Calculated properties

O6 Sc2 Sn1 Zn1 (P$\bar{6}$m2); PBEsol0; calculated bandgap 2.3 eV